{"compound": "NaGdFeH6", "space_group": "F-43m, No. 216", "method": "r²SCAN", "spin splitting between the valence band edges [eV]": 0.06, "onset of opposite-spin states above the bottom of the conduction band [eV]": 0.07}
{"compound": "PrRuSn", "space_group": "Pnma", "method": "r²SCAN", "imaginary part of the interband dielectric function at 0.5 eV": 36, "imaginary part of the interband dielectric function at 0.75 eV": 27, "imaginary part of the interband dielectric function at 1 eV": 25, "imaginary part of the interband dielectric function at 1.25 eV": 27, "imaginary part of the interband dielectric function at 1.5 eV": 26, "imaginary part of the interband dielectric function at 2 eV": 16}
{"compound": "C13H7Cl2FO2", "space_group": "P21", "method": "r²SCAN+rVV10", "electron effective mass along [010] [m0]": 2.2, "electron m* at 7° relative to the a axis [m0]": 13}
{"compound": "Sr2Ni3N2", "space_group": "Cmce", "method": "r²SCAN", "N NQCC (absolute value) [MHz]": 1.00, "highest ν_NQR(N) [MHz]": 0.947}